Simulation summary

AsH3 on the bare (110) surface of rutile SnO2, molecularly adsorbed at 0.78 per nm²; r2SCAN+rVV10 (remark: at best metastable, as a reacted form is lower in r2SCAN+rVV10); shortest As-Sn bond length between adsorbate and surface 2.76 Å; largest change in As–H bond distance upon adsorption -0.022 Å